polar orthorhombic (Pca21) HfO2 with Ce on 12.5% of the cation sites ((001) film at +2% biaxial strain, one quasi-random Hf28Ce4O64 cell, lowest unconstrained path found for polarization reversal in 32 formula units) was studied in DFT (r2SCAN) (remark: not checked against measurements; the path passes a structure below both polar states), where its energy barrier to polarisation reversal, ΔEb equals 10.4 meV per formula unit.
Within DFT (r2SCAN), diffusion of Cu along the fcc Rh Σ5 (310)[001] symmetric tilt GB (remark: this method missed its lab check) is found to have a segregation energy from the energetically most favorable site in bulk rhodium (negative if exothermic) of -0.16 eV.
Within r2SCAN+rVV10 on rev-vdW-DF2 geometries, an ordered monolayer of the phosphonic acid C7H9O3P (R-PO(OH)2 → RPO3H* + ½ H2, R = benzyl) on pristine Ag(111) (remark: this kind of calculation missed its lab check) is found to have a coverage Γ of lowest E per molecule (tested at 3.47, 3.97 and 4.63) of 3.47 molecules/nm².
Within RPBE//rev-vdW-DF2, the surface step Si3H8* → SiH3SiH2* + SiH3* on Si-terminated tetragonal MoSi2(112) with a preadsorbed N(CH3)2 coverage of 4.0 nm⁻² (1.24 nm² cell) (remark: an adsorbed state may be short-lived; only an estimate, as no saddle converged) is found to have an ETS − E(separately adsorbed products) of 1.70 eV.
Within RPBE//rev-vdW-DF2, Al(CH3)2Cl* dissociation to Al(CH3)Cl* + CH3* on NiAl(100)-Al (remark: this method puts whole depositions too far uphill) is found to have a reaction energy with each species adsorbed separately of -0.60 eV.
Within r2SCAN on HSE06 geometries, the Ni_Zr defect in m-zirconium oxide (charge -2, spin 1, about C1 symmetry, nucleus: O with 3 Zr at 2.11 to 2.22 Å and 1 Ni at 2.31 Å, 2.31 Å from the atom with the most spin) is found to have a ¹⁷O nuclear quadrupole coupling e²Qq/h of -0.74 MHz and a spin density integrated over the atom's Voronoi cell of 0.026 electrons.
Within r2SCAN molecular dynamics, one impact of a neutral 50 eV Ar atom on bare W(110) surface (incident at 75° from the normal, on a line that passes 1.83 Å from W at the top and 1.43 Å from W at the top, slab at 0 K) (remark: one trajectory, not a mean) is found to have a polar emission angle of reflected argon, measured from the target normal of 74 deg and a change in flight direction of the Ar projectile on reflection of 31 deg.
H_i close to the Ge(001)–Al2O3 boundary (2.2 Å into the amorphous Al2O3 from interface 2, the lower (001) face of Ge against Al2O3, bonded to 1 O at charge +1, bonded to 1 O at charge -1, Fermi level at the VBM of Ge, against H2 molecules) was studied in DFT (r2SCAN) (remark: one site in one model; not checked against measurements), where its E_form(q = +1) equals -0.76 eV.
Si(OEt)4 adsorbed on bare θ-TaN(0001), ending in Ta (coverage 1.12 per nm², reacted: split into SiC6H15O3 (on Ta) and C2H5O (on Ta), 1 Si-O bond opened) was studied in r2SCAN+rVV10 (remark: this method missed its lab check; the surface is metastable, as it has a lower form; other products may be lower), where its reaction energy for chemisorption from the gas, with reaction at the surface (negative = exothermic) equals -5.00 eV.
Within harmonic transition-state theory on rev-vdW-DF2, the reaction SiOC(CF3)(CHC(CF3)(O))* → hfac* + Si* on Ir(100) (hfac: hexafluoroacetylacetonate) (remark: this method missed its lab check on barriers) is found to have a log10 of the forward rate coefficient in s⁻¹ at 200 °C of 8.6, a log10 of the forward rate coefficient in s⁻¹ at 300 °C of 9.4, a log10 of the forward rate coefficient in s⁻¹ at 400 °C of 9.9 and a common logarithm of the rate constant of the back reaction in s⁻¹ per site, at 300 °C and unit coverages of 4.6.
The Cr_Ga defect in zinc-blende gallium antimonide [F-43m] (in its lowest form at each charge) was studied in DD-r2SCAN (remark: not checked against measurements), where its lowest diagonal component of the elastic dipole tensor in its principal axes, for charge state -1 and a Fermi level at the valence band edge (positive if it swells the crystal) equals -2.1 eV, its P2 (principal elastic dipole components ordered P1 ≤ P2 ≤ P3, positive = expansive), q = -1, EF = E_VBM equals 2.7 eV and its largest principal elastic dipole component, q = -1, Fermi level referenced to and set at the VBM (positive sign for lattice dilation) equals 2.7 eV.
interstitial O in non-crystalline Ga-Zn oxide of metal ratio Ga:Zn = 1:1 (at a site where it rests at charge 0 as a peroxide ion, with O bonded to Zn at 1.96 Å, Zn at 2.07 Å, and O bonded to Zn at 2.03 Å, Zn at 2.16 Å, Zn at 2.19 Å, Zn at 2.42 Å) was studied in hybrid DFT (HSE06) (remark: a learned potential made the glass; not checked against measurements, and a related check on crystals missed; a single hole may be bound too weakly; one site in one model; may include the glass's own relaxation; a lower form of another sort isn't counted), where its effective electron–electron correlation energy U equals -1.04 eV.
Within HSE06 on r2SCAN+rVV10 geometries, antipolar Pbca-ZrO2 with 6.25% of the host cations replaced by lanthanum and 1.56% of the oxygen sites left vacant to compensate (clamped to the polar phase's (001) plane at -2% biaxial strain, in its own lowest orientation, one quasi-random Zr30La2O63 cell) (remark: not checked against measurements) is found to have a calculated bandgap (counting any defect levels) of 5.04 eV.
aqueous Ge-O scission with F⁻ as the etching species (Ge(SiH3)3-OH cluster for SiGe) (3 further explicit waters, etchant at 1 mol/L, associative path) was studied in ωB97M-V/C-PCM//B3LYP-D4 (remark: this method missed its lab check; no saddle was found, so a constrained structure stands in for it), where its ΔG of TS1 for Ge-F bond formation at 25 °C with respect to the separate reactants equals 57.6 kJ mol⁻¹.
Titanium diffusion by exchange with a vacancy in HfB2 (hafnium diboride) [P6/mmm] (on Hf's site, paired with a vacancy of Hf) was studied in DFT (r2SCAN), where its Bader charge of Ti in the lowest-energy configuration equals 1.53 e, its Ti magnetic moment in the lowest-energy configuration equals 0 μB, its relaxation volume in the lowest-energy state equals -6.6 Å3, its nearest titanium-boron separation in the lowest-energy state equals 2.47 Å and its nearest titanium-hafnium separation in the lowest-energy state equals 3.12 Å.
the reaction Cu(cod)* → Cu(cyclo[CH2CH2CHCHCH2CHCHCH])* + H* on Al/Cu-terminated η2-CuAl(001) (axes b < c < a) (cod: 1,5-cyclooctadiene) was studied in r2SCAN+rVV10//rev-vdW-DF2 (remark: this method puts whole depositions too far uphill), where its reaction energy with each species adsorbed separately equals 0.64 eV.